initially bare (110)-oriented rutile SnO2 after a surface uptake of 3.1 × 10¹⁴ HBr/cm², removal of one surface atom as SnBr4(g), surface unit cell of 1.29 nm² / HSE06//r²SCAN+rVV10 (remark: not checked against measurements; an upper bound; sensitive to the slab's thickness) / lowest-energy removal cost among the sites examined, any ligands taken off the surface 6.08 eV
β-Si3N4(0001) with 6.0 NH2 and 6.0 NH per nm², C atom (in a molecule with no bond to the surface; bonded to 2 H and 2 C) of intact adsorbed EtCOOH, coverage 0.67 per nm² / HSE06 ΔSCF on r²SCAN+rVV10 geometries (remark: its lab check passed, but had no case like this) / binding energy E_b of the carbon 1s level with respect to the vacuum level of the surface without adsorbates (calibrated to one measured line) 289.62 eV
gas-phase dissociative ionization e⁻ + Cr(CO)4(NMe3) → Cr(CO)3(NMe3)⁺ + CO + 2 e⁻ / PBE0-D3(BJ)//ωB97X-D3(BJ) (remark: not checked against measurements; a ground state's spin is unsure) / minimum energy thermochemically required for the reaction at 0 K 7.58 eV
4H-SiC (space group P63mc), O_C–N_C center, C h site and C k site, spin polarization 0 μB at q=+1, 1 μB at q=0, metastable atomic arrangement at q=+1 / DFT-r2SCAN (remark: one charge is never the lowest (negative U); such values missed their lab check) / E_rel (q = +1, from the q = 0 geometry) 0.91 eV / Huang-Rhys parameter for charge state +1, from the relaxed geometry of charge state 0 20 / energy of the effective phonon mode at charge +1, 1D configuration coordinate for the +1/0 transition 42 meV / energy of the effective phonon mode at charge 0, 1D configuration coordinate for the +1/0 transition 33 meV / FWHM at 0 K of the luminescence from hole capture by a centre of charge 0 0.35 eV
neutral aqueous hydrolysis of Si(OH)F2–OSiH3 (a cluster mimicking SiO2) at the Si–O bond, +4 explicit H2O, pure H2O, associative / LC-ωPBE-D3(BJ)/SMD//B3LYP-D4 (remark: this method missed its lab check) / Gibbs energy ΔG at 25 °C of the third intermediate (an adduct) referenced to infinitely separated reactants 40.6 kJ mol⁻¹ / relative free energy of the product complex (PC) at 25 °C, with the sum of the isolated reactants set to zero 20.6 kJ mol⁻¹
Ni2Al3 intermetallic (space group P-3m1), Cr_Al defect, most favorable crystallographically distinct site / DFT-r2SCAN / Bader charge on Cr 0.59 e / atomic magnetic moment of chromium 3.20 μB / V_rel 1.6 Å³ / shortest Cr-Ni interatomic distance 2.48 Å / shortest Cr-Al interatomic distance 2.70 Å
zinc-blende ZnS, interstitial platinum (Pt_i) diffusion, path: the lowest for long-range travel, charge 0 / DFT-HSE06 (remark: not checked against measurements) / diffusion energy barrier 1.09 eV / migration volume ΔV_m = ∂E_m/∂P -4.0 Å³ / strain derivative of the migration barrier for biaxial strain in the (001) plane (tensile positive), minimum over orientations 1 meV/% / maximum ∂E_m/∂ε_biax over orientations, (001) plane, tensile strain positive 23 meV/% / minimum strain derivative of the migration barrier over orientations, uniaxial stress along [110] (tensile strain positive) -44 meV/% / max. dE_m/dε over orientations (uniaxial stress ∥ [110], tensile ε > 0) 45 meV/%
5-atom Fe cluster on the bare GaAs(110) surface / r²SCAN+rVV10 (remark: this method missed its lab check; reactions weren't searched for, so a lower one may exist) / energy of the surface-bond-breaking configuration relative to the lowest-energy intact configuration -1.85 eV
gaseous Cr(CO)4(PMe3)⁻, doublet, anion of: tetracarbonyl(trimethylphosphine)chromium / ωB97X-D3(BJ) / largest carbon–chromium–phosphorus bond angle 179 °
substitutional C on an O site with added H near the amorphous Al2O3/amorphous InGaZn4O7 interface, at a depth of 0.3 Å in amorphous Al2O3 from interface 1 / HISS (remark: one site in one model; a metastable level in HSE06; the passivant doesn't stay bonded at the defect; includes a wider rearrangement of the stack; an unsure charge correction; the same calculation in HSE06 missed its lab check) / trap energy E_T − E_V for the +6/+5 transition, with respect to the a-InGaZn4O7 valence band 2.20 eV
AlN (aluminum nitride), Ca_Al defect, charge 0, spin 1/2, about Cs symmetry, nucleus: Al with 4 N at 1.88 to 1.90 Å, 3.28 Å from the atom with the most spin, mean of 2 alike / DFT-HSE06 / ²⁷Al quadrupolar coupling constant 2.53 MHz / asymmetry parameter η 0.69 / spin density integrated over the atom's Voronoi cell -0.001 electrons
α-quartz SiO2, Cu_i–C_O center, total spin moment of 1 μB in the -2 charge state and 0 μB in the -3 charge state, with a metastable structure in the -3 charge state / DFT-r2SCAN (remark: one charge is never the lowest (negative U); an unsure charge correction; such values missed their lab check) / FWHM at 0 K of the luminescence from hole capture by a centre of charge -3 0.55 eV
amorphous In-Ga-O with In:Ga = 1:2, O atom (of a hydroxyl; neighbours Ga at 1.93 Å (which has 5 O), In at 2.41 Å (7 O); H at 0.971 Å; 0.97 Å from the defect) at interstitial H (charge +1; as a hydroxyl; nearest metals Ga at 2.3 Å, In at 2.7 Å, Ga at 3.1 Å, In at 3.3 Å and Ga at 3.3 Å) / LAK ΔSCF on r²SCAN geometries (remark: a learned potential made the glass; without the cell's charged background, about 0.2 eV higher per unit of positive charge) / O 1s binding energy relative to the average for oxygen in the defect-free film 1.89 eV
clean GaAs (110) facet, reaction AsH3(g) → AsH2* + H* (dissociative adsorption; AsH2 goes to the Ga atom and H to the Sb atom) at two bonded surface atoms (bare Ga and bare Sb), surface cell area 1.35 nm² / transition-state theory on RPBE//r²SCAN+rVV10 (remark: r2SCAN+rVV10 missed its lab check on barriers) / log10 of the reaction rate per free site in s⁻¹ from the gas at 1 Torr and 400 °C -5.0 / log10 of the reaction rate per free site in s⁻¹ from the gas at 1 Torr and 550 °C -3.5 / log10 of the reaction rate per free site in s⁻¹ from the gas at 1 Torr and 700 °C -2.4
Si dangling bond with two C back-bonds and one N back-bond near the nitridated SiO2/4H-SiC(11-20) interface, 0.6 Å into the 4H-SiC from interface 1, total charge 0, reaction: Si• + H2O → Si-OH + H / DFT-r2SCAN (remark: one path at one site in one model; the bonds that change differ from those named; the reactants have a lower arrangement; only H's modes are counted; not checked against measurements) / ΔZPE of the forward barrier for H -0.239 eV / ΔZPE of the forward barrier for D -0.169 eV / ZPE correction to the reverse activation energy (H) 0.001 eV / ZPVE correction to the reverse reaction barrier with D 0.001 eV / ZPE(final state) − ZPE(initial state), H isotope -0.241 eV / reaction ZPE change, products minus reactants, with D -0.170 eV
amorphous-phase Zn2SiO4, reaction Si-O + NH3 → Si-NH2 + H-O of one molecule with one Si-O bond, for a representative 1.64 Å bond between the Si under attack (bound to 4 O) and the leaving-group O (bound to 1 Si and 2 Zn, at 121° and 125° to the bond) / r²SCAN on r²SCAN+rVV10 geometries (remark: barely checked against measurements; a learned potential made the glass; other bonds change too; probably about 0.2 eV too low, to judge by coupled cluster on molecules; the search is unsure in glasses with a metal; the highest of 2 saddles; a higher saddle may lie on the way) / ΔE‡ (relative to the separated gas molecule and glass) 2.48 eV
HF-assisted H2O2 oxidation of the Si-Si bond of the Si model cluster SiH2(OH)-SiH3 in aqueous solution, 3 explicit H2O added, c(etchant) = 1 mol/L, etchant parts already associated, alternative path other than the lowest, multistep oxidation / PBE0-D3(BJ)/SMD//B3LYP-D4 (remark: this method missed its lab check) / Gibbs free energy barrier at 25 °C (largest rise from the reactants or any preceding minimum) 87.9 kJ mol⁻¹
substitutional C on an O site with added H near the amorphous Al2O3/amorphous InGaZnO4 interface, at a depth of 1.2 Å in amorphous InGaZnO4 from interface 1 / DFT-HSE06 (remark: one site in one model; the passivant doesn't stay bonded at the defect; its depth differs with its charge) / net spin magnetic moment in charge state +7 0.00 μB
hexagonal HfB$_{2}$ (space group P6/mmm), zinc substitutional on boron / optB86b-vdW on r²SCAN geometries (remark: not checked against measurements; may not be converged with the cell's size) / Zn impurity formation energy, referenced to bulk Zn and bulk B 3.13 eV
pristine Si(100) in the p(2×2) asymmetric-dimer structure, band of the antisymmetric deformation of CH3 bonded to Si (6 modes per cell) at the reacting site after the step SiMe3Cl → SiMe3* + Cl*, 1.2 nm² supercell / r²SCAN+rVV10 (remark: not checked against measurements; the product may have lower forms) / infrared band strength per cell for out-of-plane polarisation 3.8 km/mol
product complex of the gas-phase ligand exchange Ni(CH2CHCH2)Cp + SiCl4 → NiCpCl + SiCl3CH2CHCH2, multiplicity = 1 / PW6B95-D3(BJ)//ωB97X-D3(BJ) (remark: not checked against measurements) / enthalpy relative to the separated reactants at 298 K -28.3 kJ mol⁻¹
Pt₁ on 3% biaxially strained (tensile) monolayer MoS2 / r²SCAN+rVV10 / distance to the closest S atom at the transition state for the easiest surface hop 2.21 Å / height above the topmost atom of the clean surface at the saddle point of the lowest-barrier hop 1.19 Å / Bader charge at the saddle point of the lowest-barrier hop 0.11 e / unsigned Hirshfeld spin moment of the adatom in the transition state for the easiest hop 0.00 μB
(100)-oriented β-ZrF4 surface, reaction Zr(CH3CN)2* + 4 F* → Zr vacancy + ZrF4(CH3CN)2(g) at a top Zr atom (originally bonded to 6 F), surface unit cell of 1.54 nm² / RPBE//r²SCAN+rVV10 (remark: not checked against measurements) / energy required for desorption of the etch product 0.57 eV
isolated C atom on unsupported graphene with a DV defect / RPBE-D3(0) on r²SCAN+rVV10 geometries (remark: barely checked against measurements; a lower site may be missing) / E(host) + E(free atom) − E(host + atom) at the lowest-energy site 7.08 eV / ΔE vs a pristine-sheet adatom (deepest site) -5.95 eV
added sulfur atom in amorphous TiN, average over simulation cells, zero-point energy not included / PBEsol on rescaled r²SCAN geometries (remark: not checked against measurements; a site's energy may be too low, if the glass itself settled; a most stable site has a host atom moved to another place, and a lower one may have been missed; a learned potential made the glass) / solution energy per atom at the energetically most favourable site, relative to spin-triplet S2(g) -3.26 eV
dissociation step SiH3CH3(ad) → CH3(ad) + SiH3(ad) on Co/Si-terminated CoSi(100) precovered with 13.7 × 10¹⁴ Si atoms/cm², 1.17 nm² surface supercell / harmonic transition-state theory on RPBE//rev-vdW-DF2 / log10 of the reverse rate constant in s⁻¹ at 300 °C, per site at unit coverages -16.8 / log10 of the reactive sticking coefficient at 300 °C -22.7
Au (space group Fm-3m), free-standing [110] NW (diameter 2.3 nm), periodic cell containing 69 atoms / RPBE on rescaled r²SCAN geometries (remark: this method missed its lab check on elements' work functions) / work function Φ 4.93 eV
Ta_i in amorphous Ru46W28N26, starting positions at the largest voids, after relaxation, mean over sites / DFT-r2SCAN (remark: a learned potential made the glass) / Bader partial charge of tantalum at rest, not at the saddle point 1.80 e / QTAIM atomic volume of Ta at the equilibrium position 11.9 Å³ / μ(Ta) at the equilibrium site 0 μB / shortest interatomic distance from Ta after relaxation 2.07 Å
CuAl2 intermetallic (space group I4/mcm), Ca_Cu defect, chemical potentials bounded by the elemental phases or spontaneous vacancy formation, competing compounds not considered / PBEsol on r²SCAN geometries (remark: not checked against measurements) / defect formation energy of dissolved Ca, Cu-rich chemical potentials, bulk Ca reference 3.08 eV / defect formation energy of dissolved Ca, Al-rich chemical potentials, bulk Ca reference 2.56 eV
HfZrO4 (hafnium zirconium oxide) (space group Pc), Y_Zr–Y_Hf center, ordered alloy, ground-state structure in each charge state / DFT-HSE06 (remark: the pair may not be bound; not checked against measurements) / Ω_rel for q = -2 with E_F at the valence-band maximum 14.5 Å³ / relaxation volume at charge -2, Fermi level at the bottom of the conduction band 11.0 Å³ / rate of change of the formation energy with equibiaxial tensile strain in (001), charge -2, Fermi level at the top of the valence band -246 meV/% / dE^f/dε under [100] uniaxial tension, charge state -2, E_F = E_V -22 meV/%
a shorted capacitor of wurtzite Al0.67Sc0.33N (0001) on Mo(110) and under Ti-ended TiN(111), 8 cation planes thick, ordered alloy with zigzag chains of the rarer cation, bcc Mo and rock-salt TiN strained to fit the film, abrupt single-domain model / r²SCAN+rVV10 (remark: not checked against measurements; the top electrode is strained by up to 5.6%; such voltages were far off in lab checks, mostly with the wrong sign) / built-in bias from the top-minus-bottom electron barrier difference at zero electric displacement -0.05 V
amorphous In-Zn-O with In:Zn = 1:5, O atom (bonded to 2 In and 2 Zn; 3.29 Å from the defect) at an O vacancy holding one H (charge +1; as H on metal; the missing O was bonded to 2 In and 2 Zn; nearest metals Zn at 1.9 Å, In at 2.2 Å, In at 2.4 Å, Zn at 2.7 Å and Zn at 3.6 Å) / LAK on r²SCAN geometries (remark: such values missed their lab check; a learned potential made the glass) / ¹⁷O quadrupolar coupling constant C_Q 4.06 MHz